| Crystal | Case | Functional | Remark | net Bader charge on the Ru atom [e] | Combined Bader charge of the ligands [e] | Displacement of the Ru atom away from the surface [angstrom] | Shortest Ru–surface bond length [angstrom] | Number of surface bonds retained by the Ru atom |
|---|---|---|---|---|---|---|---|---|
| Ru(0001) with one atom added on the surface | added Ru atom (originally bonded to 3 Ru) carrying 1 CO, 1.57 nm² slab cell | r²SCAN+rVV10 | its electronic state is in doubt | 0.14 | -0.42 | 0.06 | 2.39 | 3 |